Simulation summary

tetragonal BaAg2O2 (I41/amd), (101)-oriented surface, outermost layer a half layer of Ag, subsurface BaO, from the bulk band edges / hybrid DFT (HSE06) / ionization energy 4.47 eV
geikielite (MgTiO3) (R-3), self-trapped hole / DFT (r2SCAN) / energy gain upon self-trapping 0.70 eV / trap level above the valence band edge 1.94 eV / distortion energy E_dist 1.24 eV / hopping activation energy Ea 0.19 eV